Calculated properties

## CaPuO$_4$ (space group R$\bar{3}$m), (11$\bar{2}$0) surface plane, thickness t = 3.8 Å
r²SCAN results
E$_{vac}$ − E$_{VBM}$: 4.6 eV

## ordered In$_{0.5}$Ga$_{0.5}$N (space group Pmc2$_1$), (010) surface plane, thickness t = 11.6 Å
r2SCAN+SOC results
E$_{vac}$ − E$_{VBM}$: 4.9 eV

## PbSnO$_3$ (space group C2/m), (100) surface plane, thickness t = 6.3 Å
MVS results
E$_{vac}$ − E$_{VBM}$: 7.2 eV

## CsAgBr2 (space group P4/nmm), (100) surface, 10.4 Å film
PBEsol+D3(BJ) results
E$_{vac}$ − E$_{VBM}$: 5.4 eV

## FrNa2P (space group Pmmn), (100) surface, 9.9 Å film
SCAN+rVV10 results
E$_{vac}$ − E$_{VBM}$: 2.8 eV

## KAsF$_6$ (space group C2/m), (010) surface plane, thickness t = 11.5 Å
HSE06 results
E$_{vac}$ − E$_{VBM}$: 11.3 eV

## VPt$_3$S$_2$Se$_6$, Rh$_{\mathrm{Pt}}$ defect (site 3 of 3) in a sheet, 16.7% Rh doping
mBEEF results
E$_{vac}$ − E$_{VBM}$: 5.9 eV

## RbAu$_2$PSe$_4$ (space group I222), (010) surface plane, thickness t = 12.0 Å
r²SCAN results
E$_{vac}$ − E$_{VBM}$: 5.4 eV